Calculated properties

At the r2SCAN+rVV10//rev-vdW-DF2 level, the ligand detachment step from RuO(chd)* to chd* + RuO* at the Ru(10-15) surface (chd: 1,3-cyclohexadiene) (remark: this method puts whole depositions too far uphill) shows a ΔEr (each adsorbed species calculated separately) of -0.43 eV.
According to RPBE//rev-vdW-DF2, CHCCHCC(ads) → CHCCH(ads) + C2(ads) on Mo(110) (remark: not checked against measurements) has a ΔEr (each adsorbed species calculated separately) of -0.43 eV.